At the r²SCAN level, ZrMoN₂ [P-6m2, hexagonal] shows a ρ_calc of 8.16 g/cm^3, an E_coh of 6.22 eV atom⁻¹ and a DOS(EF) of 0.337 per eV per atom.